Simulation summary

formula & system & theory & remark & result \\
\hline
gaseous Si(OCH2)(OCH3)3 & - & ωB97X-D3(BJ) & - & permanent electric dipole moment (μ) 0.92 D \\
gaseous Ru(PF3)2 & name: bis(trifluorophosphine)ruthenium & ωB97M-V without VV10//ωB97X-D3(BJ) & a ground state's spin is unsure & magnitude of the dipole moment 3.84 D \\
gaseous TiCp2(NMe2)2 & - & PBE0-D3(BJ) & - & magnitude of the dipole moment 0.45 D; E(HOMO) -5.09 eV; calculated HOMO-LUMO separation 3.99 eV; E_ZPVE 878.7 kJ/mol; standard molar entropy at 298 K 557 J/(mol K); harmonic IR peak position of the most intense band 2945 cm-1 \\
gaseous Mo(PF3)3 & - & PBE0-D3(BJ) & - & magnitude of the dipole moment 5.56 D; E(HOMO) -7.12 eV; calculated HOMO-LUMO separation 4.47 eV; E_ZPVE 86.0 kJ/mol; standard molar entropy at 298 K 505 J/(mol K); harmonic IR peak position of the most intense band 851 cm-1 \\
isolated neutral He–Co atom pair & lowest electronic state found, positive if the Co end is positive & scalar-relativistic r²SCAN & - & dipole moment at R = 0.25 Å 1.32 D; dipole moment at R = 0.3 Å 1.46 D; dipole moment at R = 0.35 Å 1.63 D; dipole moment at R = 0.4 Å 1.80 D; dipole moment at R = 0.45 Å 1.95 D; dipole moment at R = 0.5 Å 2.06 D \\
gaseous Zn(OEt)2 & name: diethoxozinc & ωB97M-V without VV10//ωB97X-D3(BJ) & - & magnitude of the dipole moment 1.97 D \\
gaseous Sc(C8H16B)(C5HMe4)2 (C8H16B has SMILES [BH2-]1C2CCCC1CCC2, C5HMe4 has SMILES Cc1c(C)c(C)[cH-]c1C) & from the crystal with space group P-1, 4 formula units per primitive cell, an ordered model of a disordered crystal & rev-vdW-DF2 & - & net dipole moment 4.71 D; mean distance between bonded scandium and carbon atoms 2.478 Å; mean distance between bonded scandium and boron atoms 2.565 Å \\
gaseous Co(CO)2(NO) & name: dicarbonyl(nitrosyl)cobalt & ωB97M-V without VV10//ωB97X-D3(BJ) & spin-contaminated & magnitude of the dipole moment 2.23 D \\
gaseous Ti(OH) & - & PBE0-D3(BJ) & a ground state's spin is unsure & magnitude of the dipole moment 1.44 D; E(HOMO) -4.72 eV; calculated HOMO-LUMO separation 3.23 eV; E_ZPVE 30.1 kJ/mol; standard molar entropy at 298 K 254 J/(mol K); harmonic IR peak position of the most intense band 413 cm-1 \\
gaseous PH2(OEt) & - & PBE0-D3(BJ) & - & magnitude of the dipole moment 1.90 D; E(HOMO) -7.44 eV; calculated HOMO-LUMO separation 7.11 eV; E_ZPVE 232.0 kJ/mol; standard molar entropy at 298 K 313 J/(mol K); harmonic IR peak position of the most intense band 2309 cm-1 \\
gaseous InF3(thf) & name: trifluoro(tetrahydrofuran)indium & ωB97M-V without VV10//ωB97X-D3(BJ) & - & magnitude of the dipole moment 6.89 D \\
isolated neutral Co–Mo atom pair & lowest electronic state found, positive if the Mo end is positive & scalar-relativistic r²SCAN & - & dipole moment at R = 0.25 Å -1.02 D; dipole moment at R = 0.3 Å 1.29 D; dipole moment at R = 0.35 Å 0.47 D; dipole moment at R = 0.4 Å -0.36 D; dipole moment at R = 0.45 Å -0.56 D; dipole moment at R = 0.5 Å 1.38 D \\